Simulation summary

| Compound | Case | Method | Remark | Infrared intensity (per cell, summed over both in-plane directions) [km/mol] |
|---|---|---|---|---|
| Si(100)-(2×1), with one H on each dimer atom | band of the skeletal bend at Si bonded to C, two O and Si (mixed with the Si-Si stretch of Si bonded to C, two O and Si; the highest in wavenumber of 3 such; one mode per cell) at the reacting site after the step Si-H* + SiPh(OMe)3 → Si-SiPh(OMe)2* + MeOH, 1.2 nm² cell | PBEsol | not checked against measurements; the product may have lower forms; rough, from few k-points | 23 |